Crystal  Symmetry  Method  Remark  V/N [Å3/atom]
In2N4ScY  I-4m2, #119  PET-MAD-S 1.6 (machine-learned potential)  -  12.8
AgFeRh2  P4/mmm, #123  DFT (PBEsol)  not the ground state  13.6